First-principles data

[LAK] TiN(111)/orthorhombic Hf0.5Zr0.5O2/TiN(111) heterostructure with one O atom replaced by Cl, 1.6 Å from the electrode's outer plane at interface 1, at a site bonded to 3 Ti + 1 Zr, 6.3×10¹³ per cm² (remark: one site in one model; the defect moves or rebonds away from this site): electrons donated by the defect to the electrode (Bader) = 0.50, chlorine Bader charge = -0.94 e
[LAK] substitutional La at the Hf site in amorphous HfO2 between two Pt(111) electrodes, 2.6 Å from the electrode's outer plane at interface 1, at a site bonded to 6 O, 9.9×10¹³ per cm² (remark: one site in one model; includes another atom's leaving its site; run without spin): electrons donated by the defect to the electrode (Bader) = -0.58, lanthanum Bader charge = 2.12 e
[HSE06] an O vacancy in a stack of amorphous Al2O3 between TaN(001) electrodes, 1.9 Å from the electrode's outer plane at interface 1, at a site bonded to 2 Al + 1 Ta, 8.0×10¹³ per cm² (remark: one site in one model; unstable Bader basins): electrons donated by the defect to the electrode (Bader) = 0.73
[PBEsol] Cl_O in the TiN(001)–m-ZrO2(010)–TiN(001) capacitor stack, 2.3 Å from the electrode's outer plane at interface 1, at a site bonded to 1 Ti + 2 Zr, 9.2×10¹³ per cm² (remark: one site in one model; includes another atom's leaving its site): electrons donated by the defect to the electrode (Bader) = 0.37, chlorine Bader charge = -0.69 e
[LAK] interstitial O in a stack of amorphous HfO2 and amorphous SiO2 between TiN(001) electrodes with 1.7 more O per nm², 10.5 Å from the electrode's outer plane at interface 1 (with the amorphous HfO2) and 1.7 Å from the boundary between the oxides, in the amorphous HfO2, 8.6×10¹³ per cm² (remark: one site in one model; the defect moves or rebonds away from this site): electrons donated by the defect to the electrode (Bader) = -0.97, oxygen Bader charge = -1.33 e
[PBEsol] Al_Hf in the TiN(111)–m-HfO2(001)–TiN(111) capacitor stack, 3.1 Å from the electrode's outer plane at interface 1, in the monoclinic HfO2, at a site bonded to 6 O, 6.3×10¹³ per cm² (remark: one site in one model): electrons donated by the defect to the electrode (Bader) = -0.19, aluminum Bader charge = 2.53 e
[PBEsol] H_O in the Mo(110)/a-Al2O3/Mo(110) stack with 6.2 excess O per nm², 1.0 Å from the electrode's outer plane at interface 1, at a site bonded to 1 Al + 3 Mo, 8.9×10¹³ per cm² (remark: one site in one model): electrons donated by the defect to the electrode (Bader) = 0.62, hydrogen Bader charge = -0.43 e
[HSE06] H_O in an amorphous-HfO2 stack with Ti3AlC(001) electrodes on both sides, 1.8 Å from the electrode's outer plane at interface 1, at a site bonded to 1 Al + 2 Hf, 7.2×10¹³ per cm² (remark: one site in one model; run without spin): electrons donated by the defect to the electrode (Bader) = 0.42, hydrogen Bader charge = -0.79 e